Calculated properties

[r²SCAN+rVV10] shorted capacitor of wurtzite Al0.67Sc0.33N (0001) on Pt(111) and under Nb-ended NbN(111), 8 cation planes thick, ordered alloy with zigzag chains of the rarer cation, fcc Pt and rock-salt NbN strained to fit the film, abrupt single-domain model, polarized away from the top interface, at the interface that the polarization points toward (remark: not checked against measurements; the top electrode is strained by up to 5.0%): areal density of Al(film)–Pt(electrode) contacts = 7.2 per nm², shortest distance from a film aluminum atom to an electrode platinum atom = 2.52 Å, mean contact distance between the film's aluminum and the electrode's platinum atoms = 2.53 Å, areal density of Sc(film)–Pt(electrode) contacts = 14.5 per nm², shortest distance from a film scandium atom to an electrode platinum atom = 2.71 Å, mean contact distance between the film's scandium and the electrode's platinum atoms = 3.12 Å
[r²SCAN+rVV10] shorted capacitor of wurtzite Al0.67Sc0.33N (0001) on Pt(111) and under Zr-ended ZrN(111), 8 cation planes thick, ordered alloy with zigzag chains of the rarer cation, fcc Pt and rock-salt ZrN strained to fit the film, abrupt single-domain model, polarized toward the top interface, at the interface that the polarization points away from (remark: not checked against measurements): areal density of Al(film)–Pt(electrode) contacts = 21.7 per nm², shortest distance from a film aluminum atom to an electrode platinum atom = 3.00 Å, mean contact distance between the film's aluminum and the electrode's platinum atoms = 3.03 Å